First-principles data

Compound	Symmetry	Method	Result
RhCaGeSi2	I4mm, #107	r2SCAN	G 30.4 GPa; Young modulus 83.1 GPa; Poisson ratio (ν) 0.37; crystallographic density D_x 5.07 g cm⁻³; bulk modulus (K) 103 GPa; A_U 1.8
Cs2ZrP2O8	P-3m1, #164	r2SCAN	formation energy -2.82 eV per atom